We ran r2SCAN+rVV10 on the point defect Mn_Zn in MgZnSe₂ (P4̄m2) (atomically ordered alloy) and found that its unpaired electrons (charge +1) is 4, its unpaired electrons (charge 0) is 5, its local moment on the Mn atom (charge +1, in its PAW sphere) is 4.13 μB and its local moment on the Mn atom (charge 0, in its PAW sphere) is 4.39 μB.
When interstitial Cr in Ge4SeS3 (P-1) (an ordered alloy) is calculated with r2SCAN+rVV10 (remark: a lower state may be missing), the unpaired electrons (charge +3) is 3, the unpaired electrons (charge +2) is 4, the unpaired electrons (charge +1) is 5, the unpaired electrons (charge 0) is 4, the unpaired electrons (charge -1) is 3 and the local moment on the Cr atom (charge +3, in its PAW sphere) is 2.76 μB.
We ran DFT (r2SCAN) on interstitial Ar in α-AlF3 (R-3c) (remark: the spin is unsure; a lower state may be missing) and found that its unpaired electrons (charge +1) is 1, its unpaired electrons (charge 0) is 0.0 and its local moment on the Ar atom (charge +1, in its PAW sphere) is 0.41 μB.
When the point defect Tiᵢ in GaAlSb₂ (P4̄m2) (atomically ordered alloy) is calculated with r2SCAN+rVV10 (remark: the spin is unsure; a lower state may be missing), the unpaired electrons (charge +2) is 2, the unpaired electrons (charge +1) is 3, the local moment on the Ti atom (charge +2, in its PAW sphere) is 1.45 μB and the local moment on the Ti atom (charge +1, in its PAW sphere) is 1.77 μB.
When the point defect Nb_Ga in zinc-blende GaP is calculated with DFT (r2SCAN) (remark: the spin is unsure), the unpaired electrons (charge +2) is 0.0, the unpaired electrons (charge +1) is 1, the unpaired electrons (charge 0) is 2, the local moment on the Nb atom (charge +1, in its PAW sphere) is 0.68 μB and the local moment on the Nb atom (charge 0, in its PAW sphere) is 1.24 μB.
We ran DFT (r2SCAN) on the point defect Li_Al in luzonite-type Ga₃AlAs₄ (atomically ordered alloy) and found that its unpaired electrons (charge -1) is 1 and its unpaired electrons (charge -2) is 0.0.
When Co on Ta's site in ferroelectric LiTaO3 (R3c) is calculated with DFT (r2SCAN), the unpaired electrons (charge +4) is 2, the unpaired electrons (charge +1) is 3, the unpaired electrons (charge 0) is 2, the unpaired electrons (charge -1) is 1, the unpaired electrons (charge -3) is 3 and the local moment on the Co atom (charge +4, in its PAW sphere) is 1.30 μB.
We ran DFT (r2SCAN) on the point defect Nb_Al in Ga₃AlP₄ (P4̄3m) (atomically ordered alloy) (remark: the spin is unsure) and found that its unpaired electrons (charge +2) is 0.0, its unpaired electrons (charge +1) is 1, its unpaired electrons (charge 0) is 2, its local moment on the Nb atom (charge +1, in its PAW sphere) is 0.68 μB and its local moment on the Nb atom (charge 0, in its PAW sphere) is 1.25 μB.
When interstitial Pt in alpha-Ga2O3 (R-3c) is calculated with DFT (r2SCAN) (remark: the spin is unsure; a lower state may be missing), the unpaired electrons (charge +3) is 1, the unpaired electrons (charge +2) is 0.0, the unpaired electrons (charge 0) is 0.0 and the local moment on the Pt atom (charge +3, in its PAW sphere) is 0.54 μB.
When the point defect Ir_Mo in 3R-MoS₂ is calculated with r2SCAN+rVV10 (remark: the spin is unsure), the unpaired electrons (charge +1) is 0.0, the unpaired electrons (charge 0) is 1 and the local moment on the Ir atom (charge 0, in its PAW sphere) is 0.17 μB.
We ran DFT (r2SCAN) on the point defect Re_Zr in polar orthorhombic ZrO₂ (remark: the spin is unsure) and found that its unpaired electrons (charge -5) is 0.0.
When P on O's site in wurtzite ZnO (P63mc) is calculated with DFT (r2SCAN), the unpaired electrons (charge +3) is 0.0.
When the point defect Cd_Y in YAl₃N₄ (Cm) (atomically ordered alloy) is calculated with DFT (r2SCAN) (remark: the spin is unsure), the unpaired electrons (charge +2) is 1, the unpaired electrons (charge +1) is 0.0, the unpaired electrons (charge 0) is 1 and the unpaired electrons (charge -1) is 0.0.
When the point defect H_As in Al₂SbAs (P4̄m2) (atomically ordered alloy) is calculated with r2SCAN+rVV10 (remark: a lower state may be missing), the unpaired electrons (charge +2) is 0.0.
When the point defect Be_Si in Si₂CN₄ (Aea2) is calculated with DFT (r2SCAN), the unpaired electrons (charge -1) is 1 and the unpaired electrons (charge -2) is 0.0.
We ran DFT (r2SCAN) on Li on Ti's site in cubic SrTiO3 (Pm-3m) and found that its unpaired electrons (charge +1) is 0.0, its unpaired electrons (charge 0) is 1, its unpaired electrons (charge -1) is 0.0 and its unpaired electrons (charge -3) is 0.0.